First-principles data

Formula	System	Functional	Remark	C_Q(⁷¹Ga) [MHz]	EFG asymmetry parameter η
low-density amorphous InGaZnO<sub>4</sub> (4.75 g/cm³)	Ga atom (bonded to 4 O; 3.95 Å from the defect) at interstitial H (charge +1; as a hydroxyl; nearest metals Ga at 2.6 Å, In at 2.8 Å, Ga at 2.9 Å, Zn at 3.0 Å and Zn at 3.4 Å)	r2SCAN	such values missed their lab check; a learned potential made the glass	-18.3	0.62